- C vacancy near the interface of SiO2 on 4H-SiC(11-20), 3.8 Å into the 4H-SiC from interface 1, at a site bonded to 4 Si: HISS (remark: one site in one model; the same calculation in HSE06 missed its lab check) +2/+1 CTL referenced to the 4H-SiC VBM 1.82 eV, +1/0 CTL referenced to the 4H-SiC VBM 2.00 eV, 0/-2 CTL referenced to the 4H-SiC VBM 3.25 eV
- cubic Laves phase YRh2: r2SCAN lattice constant a 7.499 Å [experimental value: a = 7.489 Å (C15 (MgCu2 type))]
- gas-phase ligand exchange Ir(acac)(cod) + AlH3 → IrH(cod) + AlH2(acac), acac: acetylacetonate, cod: 1,5-cyclooctadiene: r²SCAN-D4//ωB97X-D3(BJ) (remark: not checked against measurements) TS enthalpy at 298 K relative to separated reactants (singlet pathway, step 2 of 2) -175.8 kJ/mol
- free-standing HfO2 slab (parent phase: non-polar orthorhombic Pbcn, orientation: (100), cation layers: 6), indexed on a 4.9 × 5.7 × 5.2 Å cell, with 1 × (O replaced by 2 F) on each face per 30 Å² cell: HSE06 on r²SCAN+rVV10 geometries (remark: not checked against measurements; the k-mesh can miss a band edge) E_vac − E_VBM averaged over both surfaces 9.50 eV, mean of the top- and bottom-surface EAs 3.12 eV, calculated band gap Eg (counting any surface states) 6.39 eV
- surface reaction SiHCH3_ads → CH3_ads + SiH_ads over Ru(0001): rev-vdW-DF2 (remark: not checked against measurements; a bond is so stretched that an adsorbate may be little more than its pieces) reaction energy at infinite separation of the adsorbed species 0.40 eV
- planar-constrained hexagonal h-AlN with 16.7% of the cations replaced by Mg and 8.33% by Ta, clamped to the wurtzite phase's (0001) plane at -3% biaxial strain, one quasi-random Al36Mg8Ta4N48 cell: LDA (remark: not checked against measurements) a 3.068 Å, lattice constant c 4.556 Å
- gaseous TaH3⁻, quartet, anion of: tantalum trihydride: ωB97X-D3(BJ) net atomic charge of tantalum in the Hirshfeld scheme -0.25 e, net charge on each H atom from Hirshfeld population analysis -0.25 e, Hirshfeld spin density on Ta 2.85, spin population (Hirshfeld) of each hydrogen atom 0.05
- one additional Mg atom in a low-density amorphous SiO2 network, charge +2, mean over cells: r2SCAN (remark: the glass is a bond-switching model) Bader charge of Mg at the migration saddle point 1.80 e, transition-state total magnetic moment for migration 0 μB, nearest-neighbor distance of Mg at the transition state of migration 1.99 Å, transition-state strain energy of the glass matrix for migration 2.17 eV
- Ta in place of one Ir atom 0.3 Å below the Al/Ir-terminated IrAl(110) surface: rev-vdW-DF2 (remark: this method missed its lab check on pure metals) E_sub (Ta replacing Ir, solid Ta and Ir as references) 1.37 eV, energy of segregation from the corresponding site 4.4 Å deep to this site (negative if favorable) -1.53 eV
- bare W(110) slab, reaction MoO2Cl2 → MoO2Cl* + Cl* at a full inhibitor layer of butanethiol (bound by BuSH → C4H9* + S* + ½ H2; 2.7 per nm²), 1.48 nm² cell, gas at 10 Pa: transition-state theory on optB88-vdW//r²SCAN+rVV10 (remark: not checked against measurements; from a constrained structure, not a true saddle; the adsorbed precursor is ionized, so this holds only at about one per cell; the inhibitors move aside, over an unknown barrier; the top may be a constrained point on the way into the layer; with estimated vibrations) log10 of the net rate per site in s⁻¹ at 250 °C, ignoring competing reactions -1.2, log10 of the net rate per site in s⁻¹ at 400 °C, ignoring competing reactions -1.1, log10 of the net rate per site in s⁻¹ at 550 °C, ignoring competing reactions -1.3
- gaseous Ru(OAc)2, name: bis(acetato)ruthenium: ωB97M-V//ωB97X-D3(BJ) (remark: the singlet is spin-contaminated, so the true gap is probably about twice this) ΔE_elec(singlet − triplet) 0.34 eV
- gaseous Pt(MeCp)Me, name: methyl(methylcyclopentadienyl)platinum: ωB97M-V//ωB97X-D3(BJ) (remark: a ground state's spin is unsure) contribution of platinum 5d atomic orbitals to the molecular orbital that loses an electron on vertical ionization 45 %, contribution of carbon 2p atomic orbitals to the molecular orbital that loses an electron on vertical ionization 43 %, contribution of platinum 6s atomic orbitals to the molecular orbital that loses an electron on vertical ionization 10 %, √⟨r²⟩ of the orbital emptied upon vertical ionization 1.9 Å